Formula, Space group, Case, Functional, E_vac − E_VBM [eV]
Ag2RhF5, Cmcm, "(001) surface, ending in AgF2 over RhF, from the bulk band edges", HSE06, 7.72